crystal; symmetry; functional; result
orthorhombic Co2FeHf2; Immm; r2SCAN; "field gradient Vzz (Co) 4.80 ×10²¹ V/m²; field gradient's asymmetry (Co) 0.39; quadrupole coupling size (Co) 48.7 MHz; highest NQR line (Co) 10.3 MHz"
monoclinic La5SrAs6; C2/m; r²SCAN+rVV10; volume 30 Å³ per atom
TmYb2(BO3)2; C2/m; r2SCAN; sizes of spin moments without the 4f moments of Tm (with spin-orbit coupling, Yb) 0.14 μB
rhombohedral Bi6O8S; R-3; r2SCAN; bulk modulus 18 GPa
cubic Pa3Ba4LiS12; Im-3m; r²SCAN+rVV10; "mean Bader basin volume (Li) 3.7 Å³; mean Bader basin volume (Ba) 29.9 Å³; mean Bader basin volume (Pa) 17.6 Å³; mean Bader basin volume (S) 31.5 Å³"
trigonal PuMgRbCl6; P-31c; r²SCAN+rVV10; computed band gap 1.1 eV
rhombohedral U4YbN5; R-3m; r2SCAN; "magnetisation 0.031 T; spin polarisation at Fermi level -45 %"
rhombohedral Ga2SrBr6; R3; r²SCAN+rVV10 shifted to the HSE06 gap; "refractive index at long wavelengths 1.88; electronic permittivity 3.52; refractive index at 589 nm 1.93; birefringence at long wavelengths 0.022; birefringence at 589 nm 0.010; Abbe number 23"
Mg4AgZn; I422; r2SCAN; "reflectance (450 nm) 82 %; reflectance (550 nm) 83 %; reflectance (633 nm) 87 %; reflectance (650 nm) 88 %"
Ba3Zn2Sb4; C2/m; r²SCAN+rVV10; "permittivity at 633 nm (ε1) 18; permittivity at 633 nm (ε2) 8.1"
orthorhombic ordered Au7Sn0.5Ge0.5; Amm2; r2SCAN; volume 18 Å³ per atom
monoclinic Cr2YBaO8; C2; r²SCAN+U; elastic constant (C46) -2.0 GPa
hexagonal Ga3CrSc3Ge2; P-62m; r2SCAN; volume 18 Å³ per atom
orthorhombic AlGa2Y; Cmcm; r2SCAN; "width of hyperbolic range 0.00 eV; mean interband ε2 from 800 to 2500 nm 48"
La3Ir2In3; P-62m; r2SCAN; "colour CIELAB (L*) 81; colour CIELAB (a*) 0.00; colour CIELAB (b*) 12; colour CIELAB (C*) 12"
hexagonal Zn3NiNb2; P6_3/mmc; r2SCAN; "mean Bader basin volume (Nb) 16.1 Å³; mean Bader basin volume (Ni) 13.8 Å³; mean Bader basin volume (Zn) 13.1 Å³"
orthorhombic HgEuCsTe3; Cmcm; r²SCAN+rVV10; "nearest neighbours (Hg–Te) 2.80 Å; nearest neighbours (Eu–Te) 3.18 Å; nearest neighbours (Cs–Te) 3.81 Å"
tetragonal Zn8Pd; I4/mmm; r2SCAN; "electrons per atom (filled shells, Pd 4d) 9.6; band centre from the Fermi level (filled shells, Pd 4d) -3.77 eV; electrons per atom (filled shells, Zn 3d) 10; band centre from the Fermi level (filled shells, Zn 3d) -8.10 eV"
triclinic C8H20NiO8; P-1; r²SCAN+rVV10; formation energy -0.7 eV per atom
orthorhombic TaScC; Pmmn; r2SCAN; "plasma frequency 3.37 eV; rms Fermi velocity 4.68 ×10⁵ m/s; resistivity times mean free path 22.0 ×10⁻¹⁶ Ω m²; lowest plasma frequency 1.71 eV; highest plasma frequency 4.31 eV; resistivity times mean free path along best axis 12.8 ×10⁻¹⁶ Ω m²"
monoclinic Na3FeSiO7C; P2_1/m; r²SCAN+U; volume 12 Å³ per atom
YMg5Ag2; Immm; r2SCAN; "field gradient Vzz (Y) 6.48 ×10²¹ V/m²; field gradient's asymmetry (Y) 0.50; field gradient Vzz (Ag) 5.65 ×10²¹ V/m²; field gradient's asymmetry (Ag) 0.70"
tetragonal Ga2Ru2LaC; P4/mmm; r2SCAN; "mean Bader basin volume (La) 21.0 Å³; mean Bader basin volume (Ru) 16.5 Å³; mean Bader basin volume (Ga) 16.3 Å³; mean Bader basin volume (C) 9.9 Å³"
tetragonal Ir3MnTi4; I4/mmm; r2SCAN; "elastic constant (C11) 316 GPa; elastic constant (C12) 140 GPa; elastic constant (C13) 206 GPa; elastic constant (C33) 255 GPa; elastic constant (C44) 95.1 GPa; elastic constant (C66) 102 GPa"